NiCu (space group C2/m) / GGA-PBE / E_form: 0.03 eV atom⁻¹
BeSnCTe (space group I212121) / PET-MAD-S 1.6 (machine-learned potential) / E_form: 0.41 eV atom⁻¹